Calculated properties

gaseous [Ga(NHtBu)3]2
functional: PBE0-D3(BJ)
dipole moment: 0.01 D
highest occupied molecular orbital eigenvalue, ε_HOMO: -5.65 eV
theoretical HOMO-LUMO energy gap: 5.29 eV
zero-point vibrational energy: 2185.7 kJ/mol
molar entropy under standard conditions of pressure, 298 K: 1031 J/(mol K)
harmonic frequency of the strongest IR band: 1265 1/cm

gaseous RuH2F, name: fluorodihydridoruthenium
functional: ωB97M-V without VV10//ωB97X-D3(BJ)
remark: a species has a lower, rearranged form
dipole moment: 3.18 D

gaseous Rh(C2H4)2Cp
functional: ωB97X-D3(BJ)
dipole moment: 0.59 D

an isolated pair of neutral Cu and In atoms, lowest electronic state found, positive if the In end is positive
functional: scalar-relativistic r2SCAN
electric dipole moment at an internuclear distance of 2.2 Å: 0.43 D

gaseous Ir(CH3C(O)CHC(CH2)O)(CO)2
functional: ωB97X-D3(BJ)
dipole moment: 4.62 D

gaseous InCl3(NHMe2), name: trichloro(dimethylamine)indium
functional: ωB97M-V without VV10//ωB97X-D3(BJ)
dipole moment: 6.32 D

gaseous PtBr3
functional: PBE0-D3(BJ)
dipole moment: 0.17 D
highest occupied molecular orbital eigenvalue, ε_HOMO: -7.67 eV
theoretical HOMO-LUMO energy gap: 2.30 eV
zero-point vibrational energy: 5.8 kJ/mol
molar entropy under standard conditions of pressure, 298 K: 382 J/(mol K)
harmonic frequency of the strongest IR band: 288 1/cm

isolated C⁰–Co⁰ atom pair, sign convention: + for a positive Co end, state: lowest found
functional: scalar-relativistic r2SCAN
electric dipole moment at an internuclear distance of 0.8 Å: -1.72 D
electric dipole moment at an internuclear distance of 0.9 Å: -1.35 D
electric dipole moment at an internuclear distance of 1 Å: -0.81 D
electric dipole moment at an internuclear distance of 1.1 Å: -0.18 D
electric dipole moment at an internuclear distance of 1.2 Å: 0.47 D
electric dipole moment at an internuclear distance of 1.3 Å: 1.09 D

gaseous SnHMe2, name: hydridodimethyltin
functional: ωB97M-V without VV10//ωB97X-D3(BJ)
dipole moment: 0.69 D

gaseous Rh(Me-amd)(C2H4)2, Me-amd: N,N'-dimethylacetamidinato
functional: PBE0-D3(BJ)
dipole moment: 2.42 D
highest occupied molecular orbital eigenvalue, ε_HOMO: -5.70 eV
theoretical HOMO-LUMO energy gap: 4.93 eV
zero-point vibrational energy: 629.8 kJ/mol
molar entropy under standard conditions of pressure, 298 K: 513 J/(mol K)
harmonic frequency of the strongest IR band: 1568 1/cm

an isolated pair of neutral Mg and Kr atoms, lowest electronic state found, positive if the Kr end is positive
functional: scalar-relativistic r2SCAN
electric dipole moment at an internuclear distance of 1.1 Å: 3.76 D
electric dipole moment at an internuclear distance of 1.2 Å: 3.98 D
electric dipole moment at an internuclear distance of 1.3 Å: 4.24 D
electric dipole moment at an internuclear distance of 1.4 Å: 4.50 D
electric dipole moment at an internuclear distance of 1.5 Å: 4.71 D
electric dipole moment at an internuclear distance of 1.6 Å: 4.86 D

gaseous WO2Br, name: bromodioxotungsten
functional: ωB97M-V without VV10//ωB97X-D3(BJ)
dipole moment: 2.51 D